{"formula": "isolated Ag atom on defective free-standing ML 1H-MoS2 (one V_S, upper S sublayer)", "case": "adatom binding site reached from the lower side", "xc": "r2SCAN+rVV10", "Bader charge of Ag [e]": 0.56, "Hirshfeld moment of Ag [μB]": 0.00, "net spin moment [μB]": 1, "shortest Ag-S distance [Å]": 2.60}